Computed values

Formula & Case & Functional & Remark & Zr 3d5/2 binding energy shift relative to the substrate peak [eV] \\
\hline
fluorinated monoclinic ZrO2(-111), with 18.0 F per nm² & surface Zr atom (bonded to 3 O and 4 F; 2.3 Å below the surface's top heavy atom; one of 3 alike) & HSE06 ΔSCF on r2SCAN+rVV10 geometries & its lab check passed, but had no case like this; the surface is metastable, as it has a lower form; less sure for a transition metal in a compound & 0.92 \\